r2SCAN meta-GGA gives Ge on Ga's site next to Mg on Ga's site in wurtzite GaN (space group P63mc) (in its lowest form at each charge) (remark: not checked against measurements) a defect relaxation volume for q = 0 of 1.7 Å³, a strain derivative of the formation energy in charge state 0 under tensile biaxial strain in the (001) plane of -46 meV/%, a strain sensitivity of the defect formation energy under [100] uniaxial tensile stress, signed minimum over orientations (q = 0) of -22 meV/% and a strain derivative of the defect formation energy for uniaxial stress along [100] (tensile strain positive), charge state 0, maximum over defect orientations of -13 meV/%.
r2SCAN+rVV10 gives H on Te's site in Mg3CdTe4 (space group P-43m) (an ordered alloy) a net atomic charge of H from Bader analysis, defect charge state +1 of -0.83 e and a net atomic charge of H from Bader analysis, defect charge state -1 of -0.85 e.
harmonic transition-state theory on optB88-vdW//rev-vdW-DF2 gives the reaction HCO* → CH* + O* on Si/Ti-terminated C54-TiSi2(131) (axes a < b < c) (remark: the same calculation in rev-vdW-DF2 missed its lab check on barriers) a log₁₀ of the forward rate constant kf (s⁻¹) at 200 °C of 4.7, a log₁₀ of the forward rate constant kf (s⁻¹) at 300 °C of 6.2, a log₁₀ of the forward rate constant kf (s⁻¹) at 400 °C of 7.2 and a common logarithm of the rate constant of the back reaction in s⁻¹ per site, at 300 °C and unit coverages of -8.3.
transition-state theory with Eckart tunneling on ωB97M-V//ωB97X-D3(BJ) predicts that the gas-phase silylation Ru(C2H5)Cp(CO)2 + SiH2Cl2 → Ru(SiHCl2)Cp(CO)2 + C2H6 (remark: not checked against measurements; part of the path wasn't followed, so the barrier may be higher; a lower saddle may exist) has a common logarithm of the high-pressure limiting rate coefficient in cm³ molecule⁻¹ s⁻¹ at 100 °C of -38.0, a common logarithm of the high-pressure limiting rate coefficient in cm³ molecule⁻¹ s⁻¹ at 200 °C of -33.2, a common logarithm of the high-pressure limiting rate coefficient in cm³ molecule⁻¹ s⁻¹ at 300 °C of -30.1 and a common logarithm of the high-pressure limiting rate coefficient in cm³ molecule⁻¹ s⁻¹ at 400 °C of -27.9.
PBEsol on HSE06 geometries gives a barium-on-hafnium substitution paired with a tungsten-on-hafnium substitution (BaHf–WHf) in monoclinic hafnium oxide (charge +1, spin 1/2, about C1 symmetry, nucleus: Hf with 7 O at 1.97 to 2.62 Å, 2.25 Å from the atom with the most spin) (remark: a lower, rearranged state exists) a net unpaired spin inside the atomic Voronoi polyhedron of -0.010 electrons.
PBEsol on HSE06 geometries predicts that Zn on La's site in hexagonal La2O3 (space group P-3m1) (charge 0, spin 1/2, about Cs symmetry, nucleus: La with 7 O at 2.34 to 2.80 Å, 2.8 Å from the atom with the most spin, mean of 2 alike) (remark: a lower, rearranged state exists; the isotropic part lacks core polarization) has an isotropic part of the ¹³⁹La hyperfine tensor of -7.06 MHz and an anisotropic HF constant b of ¹³⁹La (defined by A∥ = a + 2b) of -0.60 MHz.
r2SCAN meta-GGA predicts that interstitial H next to interstitial O in cubic Y2O3 (space group Ia-3) (charge -1, C1 symmetry, local vibrational mode: the 5th highest of 5, mostly of atoms other than the defect's H and O) (remark: its lab check passed, but had no case like this; may lie within the host's longitudinal optical band) has a vibrational frequency in the harmonic approximation of 628 cm-1.
TASK predicts that an interfacial As-vacancy–2H complex at the Al2O3/In0.5Ga0.5As(001) interface with As termination (1.1 Å deep in In0.5Ga0.5As, interface 1, top As-terminated In0.5Ga0.5As(001)/Al2O3 interface) (remark: one site in one model; shallow levels aren't counted) has an equilibrium defect charge state across the full band gap of In0.5Ga0.5As of 1 e.
r2SCAN meta-GGA gives a Ga atom (bonded to 5 O; 3.99 Å from the defect) at an O vacancy holding one H (charge +1; as H on metal; the missing O was bonded to 1 In and 3 Zn; nearest metals Zn at 1.9 Å, Zn at 2.3 Å, Zn at 2.5 Å, In at 2.8 Å and Zn at 3.8 Å) in In-Ga-Zn oxide (amorphous, 2:1:2 metal atomic ratio) (remark: not checked against measurements; a learned potential made the glass; without the cell's charged background, about 0.2 eV higher per unit of positive charge; with the core hole its sign may differ) an initial-state contribution to the Ga 1s binding energy shift from the average over Ga atoms in the defect-free film of -0.21 eV and a ΔEB(Ga 1s, initial state) with respect to the same site in the defect-free cell of -0.23 eV.
PBE0-D3(BJ)/SMD//B3LYP-D4 with no outer waters predicts that the aqueous conversion of [La(C3H3O4)(H2O)8]²⁺ (tricapped trigonal prismatic, singlet, ligand bound by 1 carboxyl O, protonated at carboxyl O) to [La(C3H3O4)(H2O)7]²⁺ (square antiprismatic, singlet, ligand bound by 1 carboxyl O, protonated at carboxyl O) (balanced by liquid water; ligand, in any protonation state: malonate) (remark: not checked against measurements) has a ΔG° at 25 °C of -6.4 kJ mol⁻¹.
r2SCAN meta-GGA gives a C dangling bond (backed by three Si) with added OH near the interface of Al2O3 on 4H-SiC(0001) (in the 4H-SiC, 1.0 Å away from interface 2 with Al2O3, C face (000-1)) (remark: one site in one model; a metastable level in HSE06; a lower structure may be missing; includes a wider rearrangement of the stack; involves a charge that breaks a bond of the interface's own; its depth differs with its charge; the same calculation in HSE06 missed its lab check) a (0/-1) charge transition level above the VBM of 4H-SiC of 1.27 eV.
binary-encounter-Bethe (BEB) theory on G0W0 levels//ωB97X-D3(BJ) gives gaseous Rh(acac) (name: (acetylacetonato)rhodium) (remark: not checked against measurements; a ground state's spin is unsure; spin-contaminated) a total electron ionization cross section at 50 eV of 23.2 Å², a total electron ionization cross section at 70 eV of 24.5 Å², a total electron ionization cross section at 100 eV of 24.1 Å², a total electron ionization cross section at 200 eV of 19.5 Å², a total electron ionization cross section at 500 eV of 11.7 Å² and a total electron ionization cross section at 1000 eV of 7.13 Å².
HSE06 hybrid DFT predicts that fluorine interstitial close to the amorphous Al2O3/amorphous InGaZn4O7 interface (host a-Al2O3, depth from interface 1: 3.7 Å, bonded neighbors: 1 Al at q = +1, 2 Al at q = -1) (remark: one site in one model; a metastable level; includes a wider rearrangement of the stack; involves a charge at which the stack's own anions bond to each other; the defect moves or rebonds away from this site; its depth differs with its charge; this method missed its lab check) has a thermodynamic charge-state transition energy (+1/0) measured from the valence band top of amorphous InGaZn4O7 of 1.23 eV, a (+1/0) charge transition level below the CBM of amorphous InGaZn4O7 of 1.24 eV, a thermodynamic charge-state transition energy (+1/0) measured from the valence band top of amorphous Al2O3 of 1.29 eV and a (+1/0) charge transition level below the CBM of amorphous Al2O3 of 4.15 eV.
GGA-PBEsol predicts that the band of the C-H stretch of CH2 bonded to C and N (the 4th highest in wavenumber of 4 such; one mode per cell) at the reacting site after the step Si-H* + Hf(NEt2)4 → Si-Hf(NEt2)3* + HNEt2 on H/Si(100)-(2×1) at 1 ML coverage (one H on each dimerized Si) (A_cell = 1.2 nm²) (remark: the product may have lower forms) has a vibrational frequency in the harmonic approximation of 2739 cm-1.
r2SCAN meta-GGA predicts that AlGaSeTe2 in a single α-In2Se3-type layer with bottom-up stacking Te, Al, Se, Ga, Te (a polar form but with AbBaC stacking, lattice not re-relaxed but taken from the polar form, the one with its fourfold metal below) (remark: not checked against measurements; the gap closes away from the polar form, so it's sensitive to the k-mesh; the polar form is unstable) has a total energy referenced to the polar state of 8.78 meV per 5-atom cell.
r2SCAN meta-GGA gives B diffusion along the Σ13 (431)[-111] symmetric tilt grain boundary in bcc Mo (remark: this method missed its lab check) an activation energy for diffusion along [-111] (including any defect formation energy) of 0.85 eV, an activation energy for diffusion along [2-57] (including any defect formation energy) of 2.70 eV, a minimum activation energy over directions, referenced to bulk diffusion of -0.44 eV and a minimum Qgb plus segregation energy, relative to lattice diffusion of -3.03 eV.
r2SCAN meta-GGA gives an O atom (bonded to 1 In, 1 Ga and 1 Zn; to 1 In, 1 Ga and 2 Zn without the defect; 1.85 Å from the defect) at interstitial H (charge +1; as a hydroxyl; nearest metals Zn at 2.4 Å, In at 2.6 Å, Zn at 2.8 Å, Ga at 3.2 Å and Ga at 3.4 Å) in In-Ga-Zn oxide (amorphous, 3:2:1 metal atomic ratio) (remark: not checked against measurements; a learned potential made the glass; without the cell's charged background, about 0.2 eV higher per unit of positive charge; with the core hole its sign may differ) an initial-state contribution to the O 1s binding energy shift from the average over O atoms in the defect-free film of -0.07 eV and a ΔEB(O 1s, initial state) with respect to the same site in the defect-free cell of -0.30 eV.
PBEsol ΔSCF on r2SCAN+rVV10 geometries gives a C atom (bonded to 3 H and C; 2.4 Å above the adsorbate-free surface's top heavy atom) of intact adsorbed acetylacetone (enol) on hydroxylated α-Al2O3(0001) substrate with 5.1 × 10¹⁴ terminal and 5.1 × 10¹⁴ bridging OH groups per cm² (areal coverage of 0.73 per square nanometer) (remark: a bond of the surface opens) a BE(C 1s) relative to E_vac of the surface prior to adsorption (single-line experimental calibration) of 291.77 eV.
optB88-vdW//rev-vdW-DF2 predicts that the surface reaction AlH(CH3)2(ads) → Al(CH3)2(ads) + H(ads) on Al/Rh-terminated RhAl(110) initially covered with CH2CHCH2 at 3.0 per nm² (lateral cell area: 1.01 nm²) (remark: the same calculation in rev-vdW-DF2 missed its lab check on clean surfaces' barriers) has a barrier height from the adsorbed reactant to the transition state of 0.17 eV, a reverse reaction barrier with respect to separately adsorbed products of 0.29 eV and a transition-state energy relative to the gas-phase reactant of -2.17 eV.
TASK gives substitutional C on the Si site near the interface of SiO2 on the polar faces of 4H-SiC, model 3 (amorphous SiO2 on 4H-SiC(0001) (Si face), interface no. 1, 4.1 Å from the interface into the SiO2, site with 4 O nearest neighbours) (remark: one site in one model; shallow levels aren't counted; includes a wider rearrangement of the stack) an equilibrium defect charge for any Fermi-level position in the band gap of 4H-SiC of 0.00 e.
optB88-vdW//rev-vdW-DF2 gives SiBrI2 adsorbed on tetragonal MoSi2(110) with mixed Mo/Si termination (remark: the same calculation in rev-vdW-DF2 missed its lab check; some starts fell apart, so it may be short-lived) a formation energy referenced to gas-phase HBr, SiH4, HI and H2 of -4.97 eV.
HSE06 hybrid DFT predicts that a nitrogen-on-oxygen substitution paired with a zinc-on-tin substitution (NO–ZnSn) in cassiterite (tin dioxide) (lowest-energy structure taken separately for each charge) (remark: the supercell may bias an open shell's anisotropy; not checked against measurements) has a lowest principal elastic dipole moment at charge 0 (positive sign: defect expands the lattice) of -0.4 eV, a P2 (q = 0), elastic dipole tensor eigenvalue with P1 ≤ P2 ≤ P3 (positive for expansion) of 6.5 eV and a largest principal value of the elastic dipole tensor in charge state 0 (positive for lattice expansion) of 12.2 eV.
r2SCAN+rVV10 on rescaled r2SCAN geometries predicts that C at a vacancy trap on the Hf sublattice of hexagonal hafnium diboride (HfB2) (space group P6/mmm) (3 B adjacent to C, host B shifted off the ideal sites, including the cost of creating the vacancy, reference states: diamond for C, pure Hf for the removed atom) (remark: not checked against measurements) has an E_sol (no ZPE) of 8.91 eV.
r2SCAN ΔSCF on r2SCAN+rVV10 geometries predicts that a Si atom (bonded to 3 H, and to Ir of the surface) of intact adsorbed SiH3 on Ir(111), with a quarter layer of O in fcc hollows (2×2) (coverage 0.98 per nm²) (remark: its lab check passed, but had no case like this; at best metastable, as a reacted form is lower) has a Si 2p3/2 core-level binding energy relative to EF (calibrated against one experimental peak) of 98.63 eV.
RPBE//rev-vdW-DF2 gives the reaction Pt(CH3)2(CO)2* → Pt(CH3)2(CO)* + CO* on Si-terminated PtSi(011) (axes b < a < c) precovered with 3.8 CH3 per nm² (1.58 nm² cell) a transition-state energy relative to the gas-phase reactant of 0.24 eV and a difference in gas-referenced transition-state energy between the covered and clean surfaces (covered − clean) of -0.18 eV.
a mean-field microkinetic model on r2SCAN+rVV10//rev-vdW-DF2 (worse than guessing on published processes) gives thermal ALD of Ni on Ni(111) using Ni(acac)2 and N2O (doses: 10 Pa for 2 s then 100 Pa for 10 s, with 5 s purges, acac: acetylacetonate) (remark: this model missed its lab check; the model has no sink for the precursor's carbon, so any that stays limits growth; self-limited growth, with solid C favoured) a net Ni growth per cycle at 200 °C of 0.70 atoms/nm².
HSE06 hybrid DFT predicts that an As vacancy near the heterointerface of In0.5Ga0.5P grown pseudomorphically on GaAs(001) (distance from interface 1 into GaAs = 7.7 Å, 4 bonds to Ga) (remark: one site in one model; a metastable level; this method missed its lab check) has a +1/0 CTL relative to the In0.5Ga0.5P VBM of 1.11 eV, a trap depth below the In0.5Ga0.5P conduction band edge, +1/0 transition of 0.65 eV, a 0/-1 CTL relative to the GaAs VBM of 0.62 eV, a trap depth below the GaAs conduction band edge, 0/-1 transition of 0.63 eV, a 0/-1 CTL relative to the In0.5Ga0.5P VBM of 0.97 eV and a trap depth below the In0.5Ga0.5P conduction band edge, 0/-1 transition of 0.79 eV.
HISS gives a single F-for-O substitution in an amorphous oxide with cation composition In:Ga:Zn = 5:1:6 (on a threefold-coordinated O site with Zn (1.90, 1.93 Å) and In (2.09 Å) neighbors in the pristine host) (remark: a learned potential made the glass; not checked against measurements; one site in one model; includes a lasting rearrangement of the glass) a Fermi level, counted upwards from the conduction band minimum, at which the ion takes two electrons and parts into a neutral O vacancy and a distant ion (charge +1) of 0.50 eV.
r2SCAN meta-GGA predicts that an O atom (bonded to 2 In, 1 Ga and 1 Zn; 2.67 Å from the defect) at an O vacancy with one H 2.6 Å away (charge -1; as H on metal; the missing O was bonded to 2 In and 2 Zn; the metals nearest to the vacant site are In at 1.6 Å, In at 2.0 Å, Zn at 2.2 Å, Zn at 2.3 Å and Ga at 3.4 Å) in low-density a-InGaZnO4 (ρ = 5.24 g/cm³) (remark: not checked against measurements; a learned potential made the glass; metals trap two of the electrons, and in HSE06 such forms are almost never as stable as charge +1; without the cell's charged background, about 0.2 eV higher per unit of positive charge; with the core hole its sign may differ) has an initial-state contribution to the O 1s binding energy shift from the average over O atoms in the defect-free film of -0.15 eV and a ΔEB(O 1s, initial state) with respect to the same site in the defect-free cell of -0.02 eV.
RPBE//r2SCAN+rVV10 predicts that the removal of one surface atom as H2O(g) on reorganized amorphous SiO2 surface with free OH sites after HCl adsorption to a coverage of 0.7 nm⁻² (A = 1.45 nm² per surface cell) (remark: not checked against measurements; a rebuilt layer, which a real surface needn't reach; an upper bound; one patch of a glass that a learned potential made) has an energy of removal at the most favourable site found, using surface ligands where any are needed of 4.40 eV.
r2SCAN ΔSCF on r2SCAN+rVV10 geometries gives a C atom (in C4H10AlO; bonded to 3 H and C; one of 2 alike) of the adsorbed product of the step O-H* + AlMe2(OiPr) → O-AlMe(OiPr)* + CH4 on Ge(100)-(2×1) with one OH and one H coadsorbed on each dimer in a non-alternating arrangement along the row (areal coverage of 0.78 per square nanometer) (remark: not checked against measurements; the product may have lower forms) a C 1s CLS (zero at C attached to 3 H and C in gas-phase Me2AlOiPr) of -1.15 eV, an initial-state part of the C 1s shift (relative to C bonded to 3 H and C in gaseous AlMe2(OiPr)) of 0.06 eV and a final-state (screening) contribution to the C 1s core-level binding-energy shift relative to C bonded to 3 H and C in gaseous AlMe2(OiPr) of -1.21 eV.
r2SCAN meta-GGA predicts that Mg_Al at the perfect basal screw dislocation in hexagonal aluminum nitride (AlN) (space group P63mc) (Burgers vector 1/3⟨11-20⟩, line along ⟨11-20⟩, core structure: shuffle set, in the middle of a six-membered ring, one defect per 12.4 Å of line) (remark: this method missed its lab check in Si) has a defect–dislocation interaction energy, attraction counted as positive, Fermi energy 0.28 eV above the valence band edge of 1.39 eV and a defect–dislocation interaction energy, attraction counted as positive, Fermi energy 4.6 eV above the valence band edge of 0.92 eV.